Simulation summary

intermetallic Ca<sub>7</sub>LaRu (Cmcm)
functional: DFT-r2SCAN
net spin moment: 0.08 μ_B/atom

Rb<sub>3</sub>PdH<sub>5</sub> (rubidium palladium hydride) (P4/mbm)
functional: DFT-r2SCAN
net spin moment: 0.00 μ_B/atom

La2BrCl5 (Pm)
functional: r²SCAN+rVV10
net spin moment: 0.00 μ_B/atom

Ba<sub>2</sub>PbIrO<sub>6</sub> (barium lead iridium oxide) (C2/m)
functional: DFT-r2SCAN
net spin moment: 0.00 μ_B/atom

vanadium(IV) oxide(M1)
functional: DFT-PBE
net spin moment: 0.33 μ_B/atom

Ta<sub>3</sub>Fe<sub>2</sub>Si<sub>3</sub>C (P6<sub>3</sub>/mcm)
functional: DFT-PBE
net spin moment: 0.00 μ_B/atom

β-Li2ZrCl6 (C2/m)
functional: DFT-r2SCAN
net spin moment: 0.00 μ_B/atom

Na<sub>2</sub>MoTcO<sub>6</sub> (sodium molybdenum technetium oxide) (I4/m)
functional: DFT-r2SCAN
net spin moment: 0.00 μ_B/atom

copper(II) hydroxyfluoride (P2<sub>1</sub>)
functional: DFT-r2SCAN
net spin moment: 0.00 μ_B/atom

ErMnSi (erbium manganese silicide) (Pnma)
functional: DFT-r2SCAN
remark: 4f moments left out
net spin moment: 0.00 μ_B/atom

LaSc<sub>2</sub>N<sub>3</sub> (lanthanum scandium nitride) (P-3m1)
functional: DFT-r2SCAN
net spin moment: 0.00 μ_B/atom

PdGeSe (Pca2<sub>1</sub>)
functional: r²SCAN+rVV10
net spin moment: 0.00 μ_B/atom

EuPS<sub>3</sub> (P2<sub>1</sub>/c)
functional: DFT-r2SCAN
net spin moment: 1.40 μ_B/atom

intermetallic Ca<sub>2</sub>Pt<sub>3</sub> (Cmce)
functional: DFT-r2SCAN
net spin moment: 0.00 μ_B/atom

barium metatantalate (Cmcm)
functional: DFT-r2SCAN
net spin moment: 0.00 μ_B/atom

intermetallic KIn<sub>4</sub> (I4/mmm)
functional: r²SCAN+rVV10
net spin moment: 0.00 μ_B/atom